DFT results

Within r2SCAN meta-GGA, Zr2Fe3Be [P63/mmc] is found to have a magnetic moment per atom of 0.00 μB/atom.